First-principles data

- SmTlTe2 [R-3m]: DFT (PBEsol) calculated band gap 0.00 eV
- L12 FePt3, substitutional Rh on the Pt site, 1 in 24: DFT (PBEsol) (remark: not the ground state) lattice constant a 3.853 Å, mean distance from the doped site to its 12 nearest neighbours 2.707 Å, change in volume per atom -0.357 %
- RhNi3Pt [Cm]: DFT (r2SCAN) (remark: doubtful: the average over energy may be far from the value at the Fermi level itself, and can even change the other way) density of states within about 0.4 eV of the Fermi level 1.066 states/eV per atom
- ScTi4Ir5 [P4/mmm]: PET-OMAD-S (machine-learned potential) (remark: without LO-TO splitting) highest zone-center phonon 315 cm-1
- Ti5Ge3 [P63/mcm], substitutional Mn on the Ge site, 1 in 12: DFT (r2SCAN) density of states within about 0.4 eV of the Fermi level 0.749 states/eV per atom
- MnFeS3 [P21/m]: hybrid DFT (HSE06) magnetic moment 1.01 μB/atom
- HfRe3S4Te4 [R3m], neutral Te-on-Re antisite, 24-atom cell: DFT (r2SCAN) mean outward shift of the defect site's first shell of neighbours 0.283 Å, largest shift of a host atom 0.387 Å
- chalcopyrite ZnSiAs2, substitutional W on the Zn site, 1 in 10: DD-RSH-CAM calculated widest gap near the Fermi level 1.185 eV, calculated gap between filled and empty levels 1.185 eV [measured: undoped ZnSiAs2 (chalcopyrite, I-42d): band gap 1.7 eV (300 K, direct)]